DFT results

Compound & Space group & Case & Functional & Result \\
\hline
SnSi2Br4 & P-3m1 & - & r²SCAN+rVV10 & magnetic moment 0.00 μB per atom \\
Li2UO4 & Pbam & - & HSE06 & calculated bandgap 4.07 eV \\
tetragonal ScAsO$_{4}$ & I4$_{1}$/a, tetragonal & non-spin-polarized & r2SCAN & average volume per atom 10.3 Å^3/atom \\
RbCo2F7 & I41/amd & - & r2SCAN & largest site-resolved magnetic moment 2.97 μB; volume magnetization μ$_{0M}$ 0.00 T; energy gain of the FM state over the most stable alternative spin configuration -39 meV per magnetic atom \\
SrAg2 & P6/mmm & - & r2SCAN & modulus of rigidity 17 GPa; modulus of elasticity 45 GPa \\
monoclinic HgBiO$_{2}$Br & C2/c, monoclinic & - & HSE06 & calculated min. direct gap 2.93 eV \\
trigonal Mn$_{2}$VH$_{2}$ & P$\bar{3}$m1, trigonal & - & PBEsol & enthalpy of formation -0.14 eV atom⁻¹ \\
rhombohedral Pa$_{2}$Ca$_{3}$Si$_{10}$ & R$\bar{3}$m, rhombohedral & - & r2SCAN & mass density 4.42 g/cm3; energy relative to competing phases 110 meV atom⁻¹; cohesive energy E$_{c}$ 4.74 eV atom⁻¹; total DOS at the Fermi energy 0.34 per eV per atom \\